| Compound | Space group | System | Functional | Remark | Result | measured |
|---|---|---|---|---|---|---|
| tetragonal BAs | I-4m2 | neutral Va_B defect, under -0.8% of biaxial strain in the (001) plane, 32-atom cell | DFT-PBE | doubtful: the moment doesn't fit the electron count, so bands are partly filled on this k-mesh | net spin magnetisation per cell 1.37 Bohr magnetons; maximum spin magnetic moment on a single atom 0.097 Bohr magnetons | - |
| bcc In | - | (110) surface plane, 10.8 Å film | DFT-PBEsol | - | work function Φ 3.83 eV | In (I4/mmm): work function = 4.1 eV |
| chalcopyrite CuGaS₂ | - | (110) surface plane, 7.6 Å film | HSEsol | - | theoretical bandgap energy 2.49 eV | bulk CuGaS2 (I-42d): band gap = 2.33 eV |
| hexagonal Ti₂GaAs₃ | P-6m2 | Si_Ga defect, 1 in 4 | DFT-PBE | - | lattice parameter a 3.615 angstrom; length of lattice vector c 10.57 angstrom; average distance from the impurity site to the 6 nearest atoms 2.942 angstrom; change in cell volume per atom 1.845 % | - |
| Si2CGe | P3m1 | (11-20) surface, 3.4 Å film | WC | - | N(E) within ~0.2 eV of E_F 0.131 states/eV per atom | - |
| trigonal W₂S₃Se | P3m1 | neutral Va_S defect (site 3 of 3), 24-atom cell | PBE+D3(BJ) | - | average outward relaxation of the first-neighbor shell around the defect -0.041 angstrom; largest displacement magnitude among host-lattice atoms 0.046 angstrom | - |
| Cs2CdSeSO6 | R3m | - | DFT-PBEsol | - | formation energy -1.48 eV atom⁻¹ | - |
| tetragonal Sn₂GeSi₅ | P-42m | neutral Va_Si defect (next to 1 Ge, 1 Si and 2 Sn), 32-atom cell, from the pure elements | PET-MAD-S 1.6 (machine-learned potential) | - | E_f 2.09 eV | - |